Simulation summary

Fm-3m TiN(100) on R-3 BaSnF6(11-20) / r2SCAN+rVV10 / shortest nearest-neighbour distance across the interface: 1.94 Å / interface dipole: -1.56 eV
Tm(10-11) (P63/mmc)/Cs2GeF6(110) (Fm-3m) interface, lattice match 2 / r2SCAN+rVV10 (remark: this method failed a lab check: work of separation) / ideal work of separation: 1.94 J/m2